Simulation summary

Task: estimate the PBEsol result for AgRuRh2Co2 (Pm) (2/2 SL).
Answer: ΔEf 0.22 eV/atom

Q: What does TASK give for In2Ga2P2AsSb (P-4) (2/2 SL)?
A: The calculated band gap is 1.25 eV.

Q: What does PET-MAD-S 1.6 (machine-learned potential) give for Sc2GeS (R-3m)?
A: The C44 is 68.80 GPa, the Poisson's ratio (Voigt–Reuss–Hill average) is 0.247, the speed of sound (longitudinal, polycrystalline) is 5.925 km s⁻¹, the speed of sound (shear waves, polycrystal) is 3.436 km s⁻¹ and the elastic-constant Debye temperature TD is 421.8 K.

Task: estimate the r2SCAN-L result for NaYbSe2 (P63/mmc).
Answer: conduction-band effective mass 0.55 m0

Q: What does r2SCAN+rVV10 give for Pd6AlIn (Fm-3m) (1/1 SL)?
A: The near-Fermi-level density of states (DOS, window half-width ≈ 0.4 eV) is 0.716 states/eV per atom.

Q: What does r2SCAN+SOC give for lutetium monogermanide (LuGe) (Cmcm)?
A: The near-Fermi-level density of states (DOS, window half-width ≈ 0.4 eV) is 0.404 states/eV per atom.

Task: estimate the evGW+BSE result for PNBrCl (Cm) (1/1 SL).
Answer: exciton binding energy (lowest direct state) 2.135 eV, photon energy of the first optically allowed exciton resonance 5.994 eV and index of refraction n at a wavelength of 589 nm accounting for electron-hole attraction 1.706

Task: estimate the HSE06 result for CaAg2 (P6/mmm).
Answer: calculated band gap 0.00 eV

Q: What does r2SCAN give for HfZr3Ti3In (P3m1) (2/2 SL)?
A: The near-Fermi-level density of states (DOS, window half-width ≈ 0.4 eV) is 1.019 states/eV per atom.

Q: What does PBEsol+SOC give for CaCoSn (P4/nmm)?
A: The magnetization M is 0.19 μB per atom.

Task: estimate the r2SCAN result for MoWPt4 (Pmmn) (2 + 2 superlattice).
Answer: average nearest-neighbor distance around Mo (CN = 12) 2.776 Å

Q: What does HSE06 give for HgCu2SbSe2S2 (Cm) (2/2 SL)?
A: The calculated band gap is 0.00 eV.

Q: What does revTPSS give for NbVCr4 (F-43m) (1/1 SL)?
A: The near-Fermi-level density of states (DOS, window half-width ≈ 0.4 eV) is 1.166 states/eV per atom.

Q: What does HSE06 give for MgZnSbN3 (Cm) (1/1 SL)?
A: The conduction-band effective mass is 0.18 m0.

Task: estimate the PET-OMat-S (machine-learned potential) result for Ni6SnSb (P-6m2) (1 + 1 superlattice).
Answer: G_Hill 58.75 GPa, Hill Young's modulus EH 157.9 GPa, highest Γ-point phonon frequency of the simulation cell 259.0 1/cm, Poisson's ratio (Voigt–Reuss–Hill average) 0.344, speed of sound (longitudinal, polycrystalline) 5.082 km s⁻¹ and speed of sound (shear waves, polycrystal) 2.481 km s⁻¹

Q: What does BEEF-vdW give for D022 NbPd3 (I4/mmm)?
A: The near-Fermi-level density of states (DOS, window half-width ≈ 0.4 eV) is 0.528 states/eV per atom.